1. Y6Cu2ZnAg3 (I4mm): SevenNet-l3i5 (machine-learned potential) formation energy -0.32 eV per atom
2. Rb2TaNbO6 (Imm2), on the lattice of K2TaNbO6: HSE06 calculated band gap 3.49 eV
3. Pd9NiAg2 (P4/mmm): PET-OMat-S (machine-learned potential) (remark: without LO-TO splitting) highest zone-center phonon frequency 212 cm⁻¹
4. SbTeSe3 (P21/m), at 6 gigapascals: r2SCAN reflectance at 589 nm 53.82 %, refractive index at 589 nm 4.628, extinction coefficient at 589 nm 2.900, refractive index at 193 nm 0.979, extinction coefficient at 193 nm 1.863
5. Pt2NiAgCo8 (P2/m), +2% uniaxial strain parallel to [010]: PBEsol longest distance from Ag to its first shell of neighbours 2.707 Å, mean transverse strain -0.794 %
6. CaSbO3 (R-3), +4.5% shear strain between [11-20] and [0001]: r2SCAN onset of strong absorption (10 per μm) 2.473 eV, reflectance at 589 nm 20.63 %, refractive index at 589 nm 2.664, extinction coefficient at 589 nm 0.006, refractive index at 193 nm 2.019, extinction coefficient at 193 nm 1.041
7. Ba2ULi2S5 (C2/m): PBEsol mean distance from the Li site to its 4 nearest neighbours 2.425 Å
8. CoAu6Al (P4/mmm): TM (remark: not the ground state) net magnetic moment 0.00 μB per atom
9. ZrFeC2 (P4/nmm): PBEsol elastic constant C33 538.5 GPa, elastic constant C44 95.64 GPa, Poisson's ratio (Hill average) 0.291, longitudinal speed of sound in a polycrystal 7.915 km/s, transverse speed of sound in a polycrystal 4.299 km/s, elastic Debye temperature 663.5 K
10. Cu3HgZn (C2/c): BEEF-vdW density of states within about 0.2 eV of the Fermi level 0.263 states/eV per atom
11. Mg2Hg3S5 (I-4m2): PET-OMAD-S (machine-learned potential) lowest optical phonon at the zone centre (negative if imaginary) 23.51 cm⁻¹
12. In4Ga2AlP7 (R3m): r2SCAN mean electron effective mass 0.13 electron masses